At the PET-OMat-S (machine-learned potential) level, Ir4Pd [C2/m] shows a shear modulus (Hill average) of 158.2 GPa, a Young's modulus (Hill average) of 400.4 GPa, a Poisson's ratio (Hill average) of 0.266, a longitudinal speed of sound in a polycrystal of 4.997 km/s, a transverse speed of sound in a polycrystal of 2.823 km/s and an elastic Debye temperature of 382.1 K.
At the LDA+U level, the gadolinium yttrium germanide GdYGe2 [Amm2] shows a density of states within about 0.2 eV of the Fermi level of 0.531 states/eV per atom, a mean Fermi velocity of 4.384 10⁵ m/s, a spin polarisation near the Fermi level of -3.19 % and a largest spin moment on one atom of 6.950 μB.
According to DFT (LDA), the (110) facet of ordered Zr0.5Ti0.5Si [Pmn21] (9.7 Å film) has a work function of 4.1 eV.
At the DFT-PBE level, the neutral point defect V_{Os} in A15 Nb3Os (32-atom cell) shows a mean outward shift of the defect site's first shell of neighbours of 0.035 Å and a largest shift of a host atom of 0.036 Å.
At the DFT-PBE level, LaTaN2F2 [Cmc21] shows a volume of 15 Å³/atom.
At the DFT-r2SCAN level, the (0001) facet of akimotoite (MgSiO3) [R-3] (4.6 Å film) shows an ionization energy of 4.6 eV.
At the DFT-PBE level, Al substituting for Si (next to 1 Co, 6 Ni and 6 Si) in CoNi3Si4 [R3] (12.5% Al) (remark: doubtful: the average over energy may be far from the value at the Fermi level itself, and can even change the other way) shows a density of states within about 0.4 eV of the Fermi level of 0.332 states/eV per atom.
According to MACE-MPA-0 (machine-learned potential), the lithium aluminum gallium oxide Li4AlGa3O8 [C2] has a shear modulus (Hill average) of 45.63 GPa, a Young's modulus (Hill average) of 116.5 GPa, a highest zone-centre vibration of the computed cell of 752.6 cm⁻¹, an energy of mixing from LiAlO2 and LiGaO2 in the P41212 structure of 1.502 meV/atom, a Poisson's ratio (Hill average) of 0.276 and a longitudinal speed of sound in a polycrystal of 6.470 km/s.
At the DFT-PBE level, Hf2ZrW3N6 [P3] shows a volume of 12 Å³/atom.
According to rSCAN, the yttrium scandium aluminum nitride YScAl4N6 [Cm] (remark: doubtful: it includes the strain energy of another functional's geometry) has a formation energy of -1.7 eV/atom.
At the r2SCAN+rVV10 level, TiSn2SSe5 [P3m1] shows a calculated gap between filled and empty levels of 0.178 eV.
According to PET-OMat-S+D3(BJ) (machine-learned potential), ordered MoTe0.5S1.5 [Cm] has a formation energy of -0.8 eV/atom.